Computed values

Mo5Ge3 in #140 / r2SCAN meta-GGA / cell volume per atom: 15.0 A^3/atom